Simulation summary

formula & symmetry & case & theory & remark & result & observed \\
\hline
Sr3Pd2Ge4 & C2/m & - & PBEsol & - & calculated bandgap energy 0.00 eV & - \\
AgCu$_{7}$ & P2/m & - & BEEF-vdW & - & DOS near E$_{F}$ (about ±0.4 eV) 0.283 states/eV per atom & - \\
Cs$_{4}$Pb$_{2}$Cl$_{4}$IBr$_{3}$ & Amm2 & - & DD-r2SCANH & doubtful: differences from other cells or methods may come from unequal k-meshes, smearings or other settings & calculated bandgap energy 4.50 eV & - \\
Ag$_{2}$CuAlSe$_{4}$ & I$\bar{4}$ & Co at the Cu position (Co$_{Cu}$), 1 in every 4 substituted & HISS & - & maximum local spin moment 2.363 Bohr magnetons & - \\
Hf2Co2Zn & Immm & (100) surface, 8.0 Å film & HSE12 & - & DOS near E$_{F}$ (about ±0.2 eV) 0.454 states/eV per atom & - \\
NbMoS2Se2 & Pm & neutral S vacancy (site 1 of 4), 24-atom cell & HSE06 & - & DOS near E$_{F}$ (about ±0.4 eV) 0.309 states/eV per atom & - \\
Hf$_{4}$InGaN$_{2}$ & P$\bar{6}$m2 & O at the N position (O$_{N}$), 1 in every 8 substituted & r2SCAN+rVV10 & - & DOS near E$_{F}$ (about ±0.4 eV) 0.327 states/eV per atom & - \\
ilmenite cadmium metastannate & R$\bar{3}$ & neutral Cd-site vacancy (V$_{Cd}$), 40-atom host supercell, chemical potentials taken from the elemental phases & BEEF-vdW & doubtful: it includes the strain energy of another functional's geometry & defect formation energy 5.54 eV & - \\
Ni2In3 & P-3m1 & Li substituting for Ni, 1 in 12 & HSE06 & - & ΔE$_{sub}$ 0.11 eV & - \\
YCuOSe & P4/nmm & Li at the Cu position (Li$_{Cu}$), 1 in every 8 substituted & DD-RSH-CAM & - & calculated max. energy gap near E$_{F}$ 3.170 eV; calculated gap between the highest occupied and lowest unoccupied levels 3.170 eV & undoped YCuOSe (tetragonal, P4/nmm): optical gap = 2.58 eV (powder, direct, diffuse reflection) \\
Cs$_{2}$ThCl$_{6}$ & Fm$\bar{3}$m & Ba at the Cs position (Ba$_{Cs}$), 1 in every 8 substituted & r2SCAN+D3(BJ)-ATM & - & ΔE$_{sub}$ 1.15 eV & - \\
La$_{2}$CuSi$_{2}$ & C2/m & (010)-oriented surface, d$_{slab}$ = 4.2 Å & HSE06 & doubtful & DOS near E$_{F}$ (about ±0.2 eV) 0.561 states/eV per atom & - \\
CaGa$_{2}$Al$_{2}$ & P4/nmm & (100)-oriented surface, d$_{slab}$ = 4.3 Å & WC & - & workfunction 3.92 eV & - \\
SnF$_{3}$ & Fm$\bar{3}$m & (001)-oriented surface, d$_{slab}$ = 13.0 Å & HSEsol & - & calculated bandgap energy 3.98 eV & - \\
silver gallium telluride & P2$_{1}$/c & (010)-oriented surface, d$_{slab}$ = 8.2 Å & PBEsol & - & EA 4.03 eV & - \\
Li$_{4}$OCl$_{2}$ & I4/mmm & - & MACE-MPA-0 (machine-learned potential) & - & V/N 13.8 A^3/atom & - \\